DFT results

HSE06 on r2SCAN geometries predicts that an O atom (bonded to 3 Ga; 3.35 Å from the defect) at an O vacancy holding two H (charge +2; as one H on metal and a hydroxyl; the missing O was bonded to 4 Ga; nearest metals Ga at 1.8 Å, Ga at 2.1 Å, Ga at 2.2 Å, Ga at 2.4 Å and Ga at 3.3 Å) in a-Ga2O3 (remark: such values missed their lab check; a learned potential made the glass) has an oxygen-17 quadrupolar coupling C_Q of 6.59 MHz. r²SCAN predicts that an O atom (bonded to 3 In and 1 Ga; 3.98 Å from the defect) at interstitial H (charge -1; as a hydroxyl; nearest metals In at 2.6 Å, Ga at 2.6 Å, In at 2.8 Å, In at 2.8 Å and In at 3.1 Å) in amorphous In-Ga-O with In:Ga = 3:1 (remark: such values missed their lab check; a learned potential made the glass; it may ionize in a larger cell; metals trap two of the electrons, and in HSE06 such forms are almost never as stable as charge +1; includes a lasting rearrangement of the glass) has an oxygen-17 quadrupolar coupling C_Q of 3.86 MHz and an asymmetry parameter of the nuclear quadrupole interaction of 0.53. HSE06 on r2SCAN geometries gives an O atom (bonded to 3 In; 2.22 Å from the defect) at an O vacancy (charge +2; the missing O was bonded to 4 In; nearest metals In at 2.2 Å, In at 2.4 Å, In at 2.4 Å, In at 2.4 Å and Zn at 3.6 Å) in amorphous In-Ga-Zn-O (In:Ga:Zn = 5:1:3) (remark: such values missed their lab check; a learned potential made the glass) an oxygen-17 quadrupolar coupling C_Q of 5.99 MHz. HSE06 on r2SCAN geometries gives an O atom (bonded to 3 Ga; 3.01 Å from the defect) at an O vacancy holding two H (charge +2; as one H on metal and a hydroxyl; the missing O was bonded to 2 Ga and 2 Zn; nearest metals Ga at 1.8 Å, Zn at 2.2 Å, Ga at 2.3 Å, Zn at 2.5 Å and Ga at 3.2 Å) in amorphous Ga-Zn-O with Ga:Zn = 5:1 (remark: such values missed their lab check; a learned potential made the glass) an oxygen-17 quadrupolar coupling C_Q of 6.04 MHz. HSE06 on r2SCAN geometries gives an O atom (bonded to 2 In and 1 Ga at 1.87 to 2.07 Å) in amorphous In-Ga-Zn-O (In:Ga:Zn = 4:2:3) (defect-free, melt-quenched sample 6) (remark: such values missed their lab check; a learned potential made the glass) an oxygen-17 quadrupolar coupling C_Q of 6.17 MHz. HSE06 on r2SCAN geometries predicts that an O atom (bonded to 2 In and 1 Zn; 2.55 Å from the defect) at an O vacancy (charge +2; the missing O was bonded to 1 In, 1 Ga and 1 Zn; nearest metals In at 2.2 Å, Ga at 2.5 Å, Zn at 2.7 Å, Zn at 3.0 Å and Ga at 3.8 Å) in amorphous In-Ga-Zn-O (In:Ga:Zn = 1:3:2) (remark: such values missed their lab check; a learned potential made the glass; includes a lasting rearrangement of the glass) has an oxygen-17 quadrupolar coupling C_Q of 6.26 MHz. HSE06 on r2SCAN geometries gives an O atom (bonded to 2 In and 1 Ga; 2.49 Å from the defect) at interstitial H (charge +1; as a hydroxyl; nearest metals Ga at 2.4 Å, In at 2.7 Å, Ga at 2.8 Å, Ga at 3.0 Å and In at 3.2 Å) in amorphous In-Ga-O with In:Ga = 2:1 (remark: such values missed their lab check; a learned potential made the glass) an oxygen-17 quadrupolar coupling C_Q of 6.26 MHz. r²SCAN gives an O atom (bonded to 3 In and 1 Zn; 2.44 Å from the defect) at an O vacancy holding two H (charge 0; as two H on metals; the missing O was bonded to 1 In and 3 Zn; nearest metals Zn at 1.9 Å, Zn at 1.9 Å, In at 2.1 Å, Zn at 2.2 Å and In at 3.6 Å) in amorphous In-Ga-Zn oxide (In:Ga:Zn = 5:1:6) (remark: such values missed their lab check; a learned potential made the glass) an oxygen-17 quadrupolar coupling C_Q of 2.96 MHz and an asymmetry parameter of the nuclear quadrupole interaction of 0.33. r²SCAN gives an O atom (bonded to 1 In and 2 Ga at 1.86 to 2.23 Å) in amorphous InGaZnO4 of low density (4.75 g/cm³) (defect-free, quenched sample 2) (remark: such values missed their lab check; a learned potential made the glass) an oxygen-17 quadrupolar coupling C_Q of 4.12 MHz and an asymmetry parameter of the nuclear quadrupole interaction of 0.13. HSE06 on r2SCAN geometries gives an O atom (bonded to 1 Ga and 2 Zn at 1.81 to 1.96 Å) in amorphous In-Ga-Zn-O (In:Ga:Zn = 1:1:2) (defect-free, melt-quenched sample 2) (remark: such values missed their lab check; a learned potential made the glass) an oxygen-17 quadrupolar coupling C_Q of 5.02 MHz. r²SCAN predicts that an O atom (bonded to 3 In at 2.04 to 2.15 Å) in amorphous In-Ga-Zn oxide (In:Ga:Zn = 10:1:1) (defect-free, quenched sample 2) (remark: such values missed their lab check; a learned potential made the glass) has an oxygen-17 quadrupolar coupling C_Q of 3.71 MHz and an asymmetry parameter of the nuclear quadrupole interaction of 0.75. LAK on r2SCAN geometries gives an O atom (bonded to 3 In and 1 Zn; 3.13 Å from the defect) (the higher in coupling of 2 such) at an O vacancy (charge 0; the missing O was bonded to 2 In and 3 Zn; nearest metals Zn at 1.7 Å, In at 2.0 Å, Zn at 2.2 Å, Zn at 2.6 Å and In at 2.6 Å) in amorphous In-Zn-O with In:Zn = 1:1 (remark: such values missed their lab check; a learned potential made the glass) an oxygen-17 quadrupolar coupling C_Q of -1.71 MHz. LAK on r2SCAN geometries predicts that an O atom (bonded to 2 In and 2 Ga; 3.49 Å from the defect) at interstitial H (charge -1; as a hydroxyl; nearest metals Ga at 2.5 Å, Ga at 2.5 Å, Ga at 2.5 Å, In at 2.5 Å and Ga at 3.1 Å) in amorphous In-Ga oxide (In:Ga = 1:1) (remark: such values missed their lab check; a learned potential made the glass; metals trap two of the electrons, and in HSE06 such forms are almost never as stable as charge +1; includes a lasting rearrangement of the glass) has an oxygen-17 quadrupolar coupling C_Q of -2.45 MHz. LAK on r2SCAN geometries gives an O atom (bonded to 2 In and 2 Ga; 3.13 Å from the defect) at an O vacancy holding one H (charge -1; as H on metal; the missing O was bonded to 2 In and 1 Ga; nearest metals Ga at 1.6 Å, In at 1.9 Å, In at 2.3 Å, In at 3.2 Å and Zn at 3.3 Å) in amorphous In-Ga-Zn oxide (In:Ga:Zn = 1:2:1) (remark: such values missed their lab check; a learned potential made the glass; metals trap two of the electrons, and in HSE06 such forms are almost never as stable as charge +1; the sign means little, as η is near 1) an oxygen-17 quadrupolar coupling C_Q of -1.46 MHz. LAK on r2SCAN geometries predicts that an O atom (bonded to 1 Ga and 3 Zn; to 1 Ga and 2 Zn without the defect; 2.55 Å from the defect) at interstitial H (charge -1; as H on metal; nearest metals Zn at 1.7 Å, Zn at 1.7 Å, Zn at 2.9 Å, Ga at 3.0 Å and Zn at 3.3 Å) in amorphous In-Ga-Zn-O (In:Ga:Zn = 1:3:6) (remark: such values missed their lab check; a learned potential made the glass; usually not the lowest form at this charge; includes a lasting rearrangement of the glass; the sign means little, as η is near 1) has an oxygen-17 quadrupolar coupling C_Q of 2.43 MHz. HSE06 on r2SCAN geometries predicts that an O atom (bonded to 3 In and 1 Zn at 2.01 to 2.20 Å) in amorphous In-Ga-Zn-O (In:Ga:Zn = 2:1:2) (defect-free, melt-quenched sample 2) (remark: such values missed their lab check; a learned potential made the glass) has an oxygen-17 quadrupolar coupling C_Q of 0.86 MHz. LAK on r2SCAN geometries gives an O atom (bonded to 3 In and 1 Ga; to 2 In and 1 Ga without the defect; 3.57 Å from the defect) at an O vacancy (charge +2; the missing O was bonded to 1 In and 2 Ga; nearest metals Ga at 1.8 Å, Ga at 2.2 Å, In at 2.7 Å, Ga at 3.5 Å and Ga at 3.5 Å) in amorphous In-Ga-O with In:Ga = 1:2 (remark: such values missed their lab check; a learned potential made the glass; includes a lasting rearrangement of the glass; the sign means little, as η is near 1) an oxygen-17 quadrupolar coupling C_Q of 2.44 MHz. LAK on r2SCAN geometries predicts that an O atom (bonded to 2 In and 1 Ga at 1.85 to 2.24 Å) in amorphous In-Ga oxide (In:Ga = 1:5) (defect-free, quenched sample 2) (remark: such values missed their lab check; a learned potential made the glass) has an oxygen-17 quadrupolar coupling C_Q of 4.49 MHz. r²SCAN gives an O atom (bonded to 3 In at 2.14 to 2.19 Å) in amorphous In-Ga-Zn oxide (In:Ga:Zn = 4:1:1) (defect-free, quenched sample 4) (remark: such values missed their lab check; a learned potential made the glass) an oxygen-17 quadrupolar coupling C_Q of -1.74 MHz and an asymmetry parameter of the nuclear quadrupole interaction of 0.51. HSE06 on r2SCAN geometries predicts that an O atom (bonded to 2 In and 1 Ga at 1.87 to 2.09 Å) in amorphous In-Ga-Zn-O (In:Ga:Zn = 2:3:1) (defect-free, melt-quenched sample 1) (remark: such values missed their lab check; a learned potential made the glass) has an oxygen-17 quadrupolar coupling C_Q of 5.88 MHz. r²SCAN predicts that an O atom (bonded to 3 In and 1 Zn; to 2 In and 1 Zn without the defect; 3.36 Å from the defect) at interstitial H (charge -1; as H on metal; nearest metals Ga at 1.5 Å, In at 2.3 Å, Zn at 2.5 Å, Zn at 2.5 Å and Zn at 3.1 Å) in amorphous In-Ga-Zn oxide (In:Ga:Zn = 1:1:4) (remark: such values missed their lab check; a learned potential made the glass; usually not the lowest form at this charge; includes a lasting rearrangement of the glass) has an oxygen-17 quadrupolar coupling C_Q of 2.19 MHz and an asymmetry parameter of the nuclear quadrupole interaction of 0.71. HSE06 on r2SCAN geometries predicts that an O atom (bonded to 1 Ga and 2 Zn at 1.84 to 1.95 Å) in amorphous Ga-Zn-O with Ga:Zn = 1:5 (defect-free, melt-quenched sample 1) (remark: such values missed their lab check; a learned potential made the glass; the sign means little, as η is near 1) has an oxygen-17 quadrupolar coupling C_Q of -4.01 MHz. HSE06 on r2SCAN geometries gives an O atom (bonded to 3 In and 1 Zn; 3.73 Å from the defect) at an O vacancy holding one H (charge +1; as H on metal; the missing O was bonded to 3 In; nearest metals In at 2.0 Å, In at 2.1 Å, In at 2.8 Å, In at 3.3 Å and In at 3.7 Å) in amorphous In-Zn oxide (In:Zn = 2:1) (remark: such values missed their lab check; a learned potential made the glass) an oxygen-17 quadrupolar coupling C_Q of 2.79 MHz. LAK on r2SCAN geometries predicts that an O atom (bonded to 1 Ga and 3 Zn; 3.81 Å from the defect) at an O vacancy (charge +2; the missing O was bonded to 4 Zn; nearest metals Zn at 2.2 Å, Zn at 2.6 Å, Zn at 3.0 Å, Ga at 3.1 Å and Zn at 3.2 Å) in amorphous Ga-Zn-O with Ga:Zn = 1:2 (remark: such values missed their lab check; a learned potential made the glass) has an oxygen-17 quadrupolar coupling C_Q of 2.00 MHz.